Calculations on hexagonal PtZn3 [P6_3/mmc] with DFT-r2SCAN yield a mean atomic volume of 14.0 Å³/atom. Calculations on tetragonal Cu2HgS4Si [I-42m] with DFT-PBEsol yield a mean atomic volume of 18.8 Å³/atom. With MACE-MPA-0 (machine-learned potential), we obtain for ZrTiNbN3 [P3m1] a mean atomic volume of 10.9 Å³/atom. With PET-OMAD-S (machine-learned potential), we obtain for tetragonal Ag2MgSe4 [I4_1/a] a mean atomic volume of 22.0 Å³/atom.